formula	space group	theory	static dielectric constant	expt.
V2O5	No. 12	r²SCAN+rVV10	17.5	V2O5 (Pmmn): static permittivity 13.84